Relaxed structures from a DFT study of the recoil ejection of F from the surface of a rearranged form of amorphous InGaZnO4 with OH, then modified (added HF: 0.9 per nm²)

They can include metastable forms, forms that only their symmetry keeps from distorting, and reference structures, such as a clean host or a free molecule. Many lattices were held, and may come from another functional. Learned potentials proposed many of the starting structures, and made any amorphous part.

A slab (1 F, 12 Ga, 15 H, 12 In, 55 O and 12 Zn atoms), relaxed in r2SCAN with the first 49 atoms held:
107
Lattice="10.829 0 0 0.3179 10.7511 0 0 0 25.9" pbc="T T F"
H 6.159 1.301 2.038
H 9.985 6.903 2
O 6.706 1.677 2.732
H 1.831 8.44 2.737
O 10.09 6.826 2.95
O 8.868 9.608 3.05
H 6.772 5.285 3.134
O 2.513 8.651 3.381
H 3.297 10.146 3.561
Zn 3.717 7.121 3.902
Zn 6.086 3.032 4.03
O 6.423 4.947 3.963
O 2.601 5.678 4.016
In 7.698 0.346 4.124
Zn 0.766 6.134 4.088
Ga 9.493 8.29 4.071
O 3.888 10.652 4.162
O 5.386 7.717 4.442
O 4.489 2.702 5.114
O 0.259 7.92 5.051
O 1.716 3.176 5.243
Zn 1.709 9.127 5.236
Ga 4.83 9.322 5.173
O 7.258 2.042 5.269
In 2.622 1.39 5.402
H 9.552 5.044 5.396
O 10.501 5.272 5.447
O 6.345 10.305 5.376
O 8.415 7.617 5.45
In 3.377 4.463 5.578
In 6.727 6.307 5.645
O 9.246 10.389 5.787
O 0.994 0.127 5.881
O 3.435 8.629 6.243
In 5.629 1.426 6.6
O 8.09 4.944 6.619
O 4.987 5.459 6.582
Ga 10.218 0.599 6.681
O 9.913 2.411 6.734
Zn 8.079 2.971 6.749
In 10.23 7.105 6.838
In 7.68 9.351 6.783
In 0.573 3.853 6.89
O 3.678 0.929 7.12
O 2.184 5.177 7.183
Zn 4.381 7.154 7.381
O 6.287 7.765 7.385
O 6.467 2.804 7.964
Zn 2.419 8.977 7.968
O 0.569 8.541 7.809
O 6.581 0.107 7.986
O 1.414 2.176 8.142
Zn 5.766 4.628 8.209
O 10.407 5.441 8.217
O 8.806 8.288 8.359
O 9.82 0.323 8.518
Ga 2.857 1.177 8.747
Ga 8.73 4.941 8.75
O 3.28 7.386 8.901
Ga 10.279 9.297 9.096
In 2.39 5.43 9.247
O 7.126 5.723 9.204
Ga 7.173 7.592 9.189
In 7.25 1.376 9.416
In 10.638 2.162 9.43
O 2.838 10.223 9.396
O 8.73 3.053 9.451
O 4.321 4.635 9.525
Zn 4.105 8.676 10.147
O 5.994 8.766 10.064
O 3.505 1.934 10.301
O 0.998 3.905 10.333
Ga 4.673 3.305 10.711
O 11.044 9.194 10.731
O 7.899 0.053 10.88
O 6.407 2.745 10.887
O 9.176 5.084 10.9
O 8.206 7.836 11.037
O 1.764 6.183 11.138
O 0.305 1.202 11.196
Zn 1.845 10.242 11.219
Ga 7.991 3.635 11.341
H 2.034 7.095 11.406
Ga 7.163 9.367 11.421
Ga 0.175 5.199 11.56
O 2.958 8.593 11.731
In 1.922 2.504 11.812
Zn 9.416 0.598 12.025
Zn 10.327 8.338 12.238
O 3.69 3.738 12.3
H 3.454 4.679 12.318
Ga 8.403 6.439 12.258
O 8.898 2.487 12.505
O 7.18 4.993 12.46
H 3.459 8.706 12.551
O 2.377 0.658 12.718
O 10.244 6.52 12.733
H 9.723 2.921 12.807
H 3.32 0.499 12.873
O 0.533 3.839 12.934
O 6.269 9.594 12.972
H 6.737 4.86 13.305
O 9.903 9.896 13.295
H 6.536 8.85 13.54
F 7.726 7.338 13.734
H 0.666 4.196 13.823
H 9.207 9.786 13.954
